First-principles data

Ba2Pb3SnS6 (barium lead tin sulfide) [C2, no. 5]
functional: PET-MAD-S 1.6 (machine-learned potential)
remark: doubtful: the cell and its end members may not have kept one structure
energy of mixing from Ba5SnS6 and Pb5SnS6 in the C2/m structure: -0.697 meV/atom